Simulation summary

[DFT-HSE06] HfZrS₃Te, 2D form (remark: doubtful): electron affinity (EA) = 4.86 eV
[DFT (LDA)] Mg₅ZnO₆ [C2/m, No. 12], (100) slab, 12.8 Å thick: electron affinity (EA) = 2.34 eV
[DFT-PBE] GaAlO₃ [R3̄, No. 148], (0001) slab, 13.4 Å thick: electron affinity (EA) = 3.02 eV
[DFT-PBEsol] Si₂CGe [P3m1, No. 156], (112̄0) slab, 6.8 Å thick: electron affinity (EA) = 4.40 eV
[HSE06+D3(BJ)] rhombohedral BiI₃ [R3̄, No. 148], 2D form, thickness of 2 layers: electron affinity (EA) = 3.82 eV
[DFT-r2SCAN] GdCl3 [P63/m], (0001) surface, 4.0 Å film: electron affinity (EA) = 4.44 eV
[PBE+D3(BJ)] Bi2Te2Se [R-3m], sheet, 1 layer: electron affinity (EA) = 4.46 eV
[PBE+D3(BJ)] W₂MoS₄Se₂ [Cm, No. 8], 2D form, 1L (remark: doubtful): electron affinity (EA) = 4.07 eV
[DFT-r2SCAN] CdHgS₂ [Pmn2₁, No. 31], (100) slab, 8.5 Å thick: electron affinity (EA) = 4.44 eV
[rev-vdW-DF2] PbBrI [P3m1, No. 156], 2D form, thickness of 4 layers (remark: doubtful): electron affinity (EA) = 4.99 eV
[vdW-DF] GaAlN2 [P3m1], (11-20) surface, 7.9 Å film: electron affinity (EA) = 3.45 eV
[WC] Mg₄ZnO₅ [C2/m, No. 12], (100) slab, 4.3 Å thick: electron affinity (EA) = 3.62 eV
[HSE06@PBE] CaWO4 [I41/a], (001) surface, 8.6 Å film: electron affinity (EA) = 3.05 eV
[LAK] InGaSSe, 2D form (remark: doubtful): electron affinity (EA) = 3.94 eV
[HSE06@PBE] Zn₂SSe [P6₃mc, No. 186], (101̄0) slab, 6.8 Å thick: electron affinity (EA) = 3.61 eV
[DFT-PBE] SnBiSbTe₄ [R3m, No. 160], 2D form, 1L (remark: doubtful): electron affinity (EA) = 4.25 eV
[vdW-DF-C09] ScAlN₂ [P3m1, No. 156], (112̄0) slab, 8.3 Å thick: electron affinity (EA) = 2.01 eV
[DFT-PBEsol] Pd₂PtSeS₅, 2D form (remark: doubtful): electron affinity (EA) = 4.99 eV
[DFT-HSE06] InGa3AlP5 [R3m], (11-20) surface, 5.9 Å film: electron affinity (EA) = 4.70 eV
[DFT-PBE] HfTiO₄ [I4̄m2, No. 119], (100) slab, 3.9 Å thick: electron affinity (EA) = 3.41 eV
[HSE06@PBE] Hf2ZrS4Te2, neutral Te-on-Hf antisite in a sheet, 36-atom cell: electron affinity (EA) = 4.49 eV
[DFT (LDA)] α-HGaO₂ [Pnma, No. 62], (010) slab, 7.4 Å thick: electron affinity (EA) = 4.52 eV
[DFT-r2SCAN] CdSb₂ [Pna2₁, No. 33], (100) slab, 11.3 Å thick: electron affinity (EA) = 3.54 eV
[DFT-PBE] In₃Al₂As₂Sb₃ [Imm2, No. 44], (100) slab, 8.9 Å thick: electron affinity (EA) = 3.96 eV